DFT results

## hexagonal ZnCaOS (space group P6_3mc, hexagonal)
an estimate of the branch point (r²SCAN) results
branch-point energy E_BP above the valence-band edge: 1.96 eV

## I4/mmm Ba2SnO4(001) on F-43m SiC(100), fit 2
r²SCAN+rVV10 results
d_min (film–substrate): 1.64 Å

## PbS (100) grown on MgS (100)
r²SCAN+rVV10 with HSE06 band edges results
barrier height for holes going from PbS to MgS: 1.48 eV

## ZrRh3 (110) on a Co2FeAl (110) substrate
r²SCAN+rVV10 results
work of separation per unit area: 4.55 J m-2
d_min (film–substrate): 2.45 Å
contact potential difference Φ(ZrRh3) − Φ(Co2FeAl): -0.368 eV

## R-3m Al4C3(0001) on P63/mmc WSe2(0001)
r²SCAN+rVV10 results
work of separation per unit area: 0.535 J m-2
d_min (film–substrate): 2.85 Å
interface dipole potential step ΔV: 0.0362 eV

## orthorhombic ZnO2H2 (space group P2_12_12_1, orthorhombic)
DD-RSH-CAM with spin-orbit coupling results
calculated band gap: 7.9 eV

## Pt (100) on a Zn2SnO4 (001) [spinel (100)] substrate
r²SCAN+rVV10 results
d_min (film–substrate): 2.12 Å

## NiS (02-21) on a Ca3SnO (110) substrate
r²SCAN+rVV10 results
remark: this method failed a lab check: work of separation
work of separation per unit area: 1.66 J m-2

## Fm-3m Cu(100) on I-43d Bi4Ge3O12(110)
r²SCAN+rVV10 results
d_min (film–substrate): 1.95 Å
interface dipole potential step ΔV: 0.134 eV

## TaC on a GaAs (110) substrate
DFT-r2SCAN results
areal energy density of the interface: 1.19 J m-2

## I-42d CuBSe2(101) on Fm-3m SrO(100), fit 2
r²SCAN+rVV10 results
work of separation per unit area: 0.712 J m-2
d_min (film–substrate): 1.82 Å
interface dipole potential step ΔV: 1.72 eV

## NbIr (101) on a RuB2 (001) substrate, lattice match 2
r²SCAN+rVV10 results
work of separation per unit area: 4.20 J m-2
d_min (film–substrate): 2.16 Å
contact potential difference Φ(NbIr) − Φ(RuB2): 0.676 eV